Simulation summary

With DFT-r2SCAN, we obtain for Y3Rh2Ag (P4/mmm) an enthalpy of formation of -0.71 eV/atom. Calculations on Pb2IrRhN2 (Pmmm) with DFT (LDA) yield an enthalpy of formation of 0.32 eV/atom. Calculations on rhombohedral LiGeNO (R3m, rhombohedral) with RPA@r2SCAN yield an enthalpy of formation of -1.28 eV/atom. Calculations on tetragonal SnMg3S4 (P4/mmm, tetragonal) with vdW-DF yield an enthalpy of formation of -1.32 eV/atom. With DFT-HSE06, we obtain for hexagonal MgBaSe2 (P63/mmc, hexagonal) an enthalpy of formation of -1.73 eV/atom. With DFT-PBEsol, we obtain for tetragonal SnAg2MgSe4 (I-42m, tetragonal) an enthalpy of formation of -0.44 eV/atom. With DFT-r2SCAN, we obtain for Sn2Ge2STe3 (Pm) (remark: doubtful: it includes the strain energy of another functional's geometry) an enthalpy of formation of -0.17 eV/atom. With DFT-PBEsol, we obtain for monoclinic Sn2LaKO6 (C2/m, monoclinic) an enthalpy of formation of -2.07 eV/atom. Calculations on rhombohedral MoLi3O3F3 (R3, rhombohedral) with DFT-PBEsol yield an enthalpy of formation of -2.54 eV/atom. Calculations on monoclinic Sc2CaSrP2O2 (Pm, monoclinic) with MACE-MPA-0+D3(BJ) (machine-learned potential) (remark: doubtful: it relaxed to a cell whose proportions differ from the given one's by over 8%) yield an enthalpy of formation of -2.19 eV/atom. With DFT-PBEsol, we obtain for orthorhombic NaH2N (Pmmn, orthorhombic) an enthalpy of formation of -0.38 eV/atom. Experiment gives NaH2N (Fddd) a formation enthalpy of -28.1 kcal/mol (single crystal, 298 K). With optB88-vdW, we obtain for monoclinic ordered BBr0.5I2.5 (Pm, monoclinic) an enthalpy of formation of -0.70 eV/atom.